Computed values

Compound & Symmetry & Functional & Result \\
\hline
orthorhombic AlAuSr & Pnma, orthorhombic & HSE06 & density of states within about 0.4 eV of the Fermi energy 0.342 states/eV per atom \\
rhombohedral GaIn₃P₂Sb₂ & R3m, rhombohedral & PET-MAD-S 1.6 (machine-learned potential) & C44 23.20 GPa; Poisson's ratio ν_H in the Hill approximation 0.288; H_V (empirical estimate) 4.007 GPa; isotropic aggregate V_P 4.131 km/s; isotropic aggregate V_S 2.254 km/s; Debye temperature from elastic constants 244.7 K \\